Calculated properties

Calculations on CdHf2O5 (space group Cmcm) with DFT (r2SCAN) yield a calculated band gap of 3.88 eV.

With DFT (r2SCAN), we obtain for Nb8Si (space group P-62m) a calculated band gap of 0.00 eV.

Calculations on BaBi3Te3IF4 (space group P3m1) with hybrid DFT (HSE06) yield a calculated band gap of 1.82 eV.

Calculations on monoclinic LiBi2VO6 (space group Cc, No. 9) (start: HSE06) with G0W0@HSE06 with spin-orbit coupling yield a calculated band gap of 4.03 eV.

Experiment gives CuAlSe2 (I-42d) a band gap of 2.72 eV (298 K, direct). Calculations on chalcopyrite copper aluminum diselenide with hybrid DFT (HSE06) yield a calculated band gap of 2.33 eV.

Calculations on hexagonal Cm6NiAs2 (space group P-62m, No. 189) with DFT (r2SCAN) yield a calculated band gap of 0.00 eV.

With DFT (r2SCAN), we obtain for Ag2ScRuO5 (space group P1) a calculated band gap of 0.00 eV.

Calculations on Ba3Re2O7 (space group Cmcm) with hybrid DFT (HSE06) yield a calculated band gap of 1.93 eV.

Calculations on tetragonal SrCaCl4F16 (space group P422, No. 89) with r²SCAN+rVV10 yield a calculated band gap of 3.84 eV.

Calculations on monoclinic MgSnP2 (space group P2_1/c, No. 14) with hybrid DFT (HSE06) yield a calculated band gap of 1.64 eV.

Calculations on monoclinic KTi2F7 (space group P2/m, No. 10) with r²SCAN+U yield a calculated band gap of 1.84 eV.

With r²SCAN+rVV10, we obtain for trigonal LiZrNTe (space group P3m1, No. 156) a calculated band gap of 0.00 eV.

With r²SCAN+U, we obtain for monoclinic Mn2GeWO6 (space group P2_1/c, No. 14) a calculated band gap of 1.75 eV.

Calculations on BF3 (space group P21/c) with GW (G0W0@r²SCAN) yield a calculated band gap of 14.47 eV.

With DFT (r2SCAN), we obtain for orthorhombic Sr3ZnSn3 (space group Imm2, No. 44) a calculated band gap of 0.00 eV.

With DFT (r2SCAN), we obtain for hexagonal Ti5Ga3O (space group P6_3/mcm, No. 193) a calculated band gap of 0.00 eV.

In the lab, Nb5Si3 (I4/mcm) shows a band gap of 0 eV (metallic, no gap). Calculations on tetragonal Nb5Si3 (pentaniobium trisilicide) (space group I4/mcm, No. 140) with DFT (r2SCAN) yield a calculated band gap of 0.00 eV.

With r²SCAN+rVV10, we obtain for orthorhombic GaAsO4 (gallium arsenate) (space group Pnc2, No. 30) a calculated band gap of 2.07 eV.

Calculations on Mn3WN4 (space group I-42m) with DFT (r2SCAN) yield a calculated band gap of 0.93 eV.

With hybrid DFT (HSE06), we obtain for Ca2Fe6O11 (space group R-3m) a calculated band gap of 4.12 eV.

Calculations on rhombohedral Ge5Se4S (space group R-3m, No. 166) with r²SCAN+rVV10 yield a calculated band gap of 0.00 eV.

Calculations on rhombohedral Li7Mn9Rh7O32 (space group R3m, No. 160) with hybrid DFT (HSE06) yield a calculated band gap of 2.38 eV.

Calculations on triclinic Eu3Cu2Se4 (space group P-1, No. 2) with hybrid DFT (HSE06) yield a calculated band gap of 0.00 eV.

With hybrid DFT (HSE06), we obtain for monoclinic Nd2TiVO6 (space group C2/c, No. 15) (remark: 4f levels left out) a calculated band gap of 1.52 eV.

Calculations on orthorhombic HfMnB4 (space group Pbam, No. 55) with DFT (r2SCAN) yield a calculated band gap of 0.00 eV.

With r²SCAN+rVV10, we obtain for AgTiVO5 (space group P-1) a calculated band gap of 1.47 eV.

With DFT (r2SCAN), we obtain for CrNb11N6 (space group Cm) a calculated band gap of 0.00 eV.

Calculations on Sc4O (space group Cmce) with DFT (r2SCAN) yield a calculated band gap of 0.00 eV.

With DFT (r2SCAN), we obtain for FeRu6Sn14 (space group Im-3m) a calculated band gap of 0.00 eV.

Calculations on orthorhombic Y5Ge (space group Pnma, No. 62) with DFT (r2SCAN) yield a calculated band gap of 0.00 eV.

With DFT (r2SCAN), we obtain for monoclinic Sr2YSnN3 (space group P2_1/m, No. 11) a calculated band gap of 0.78 eV.

Calculations on monoclinic K3Mg2Mn4Zn6P9 (space group C2/m, No. 12) with hybrid DFT (HSE06) yield a calculated band gap of 1.02 eV.